Calculated properties

formula	space group	method	remark	energy of mixing from In4NPAs2 and Al4NPAs2 in the Pmm2 structure [meV/atom]
Al₂As₂In₂NP	Pmm2	WC	doubtful: it includes the strain energy of another functional's geometry	35.58
AlAs₂In₃NP	Pmm2	revTPSS	doubtful: it includes the strain energy of another functional's geometry	28.18